Simulation summary

| crystal | space group | functional | remark | energy of mixing from Sr3Fe2SnO9 and Ba3Fe2SnO9 in the P-3m1 structure [meV/atom] |
|---|---|---|---|---|
| BaSr₂Fe₂SnO₉ | P-3m1, trigonal | rMS-RPBEl | doubtful: it includes the strain energy of another functional's geometry | 4.598 |